orthorhombic Pt₅B₄ in Cmcm; DFT-PBE; ρ 13.26 g/cm3; E_compound − E_competing phases 84 meV per atom; cohesive energy 5.98 eV/atom; DOS at E_F 0.20 per eV per atom